rev-vdW-DF2 run on NiO(acac)* dissociation to Ni(acac)* + O* on the (111) surface of nickel, acac: acetylacetonate finished: Ni-O separation at the saddle point for the dissociating bond = 2.54 Å, ν‡ (magnitude of the imaginary frequency, fixed slab) = 49 cm⁻¹, net Bader charge on the adsorbate in the activated complex = -0.77 e, zero-point energy contribution to the forward activation barrier = 0.01 eV